First-principles data

With LDA, we obtain for an iodine substitutional on tellurium (ITe) (next to 1 Cd and 3 Mg) in Mg3Cd3S4Te2 (space group P3m1, #156) (substituted fraction x = 1/8) a calculated E_gap (HOMO-LUMO) of 0.000 eV.
With HISS, we obtain for a boron substitutional on carbon (BC) (2-fold site) in CsC2N5 (space group C2/c, #15) (substituted fraction x = 1/8) a calculated E_gap (HOMO-LUMO) of 3.263 eV, a cell spin magnetic moment of 1 Bohr magnetons and a largest atomic spin magnetic moment of 0.386 Bohr magnetons.